Formula & Space group & System & Theory & Remark & Result \\
\hline
HfZrO4 & Pc & Al on Zr's site, polar orthorhombic phase, Hf and Zr in alternate (001) planes, charge +1, spin 1, about C1 symmetry, nucleus: Al with 6 O at 1.90 to 2.03 Å, part of the defect, 1.95 Å from the atom with the most spin & DFT-HSE06 & a lower, rearranged state exists & ²⁷Al CQ 6.31 MHz; asymmetry parameter of the electric-field-gradient (EFG) tensor 0.50; Voronoi atomic spin population ρ -0.015 electrons; atomic s spin population ρs (PAW sphere) -0.005 electrons; integrated p spin density inside the atomic PAW sphere -0.007 electrons; d-orbital spin population in the atom's PAW sphere -0.003 electrons \\
Si0.5Ge0.5(100)-(2×1), with one Cl on each dimer atom, after adsorbing 6.5 O per nm² & - & removal of one surface atom as GeCl(g), 1.23 nm² cell & rev-vdW-DF2//r2SCAN+rVV10 & not checked against measurements; a rebuilt layer, which a real surface needn't reach; an upper bound; one random arrangement of the alloy & ΔE_rem (minimum over sites found, any ligands supplied by the surface) 2.26 eV \\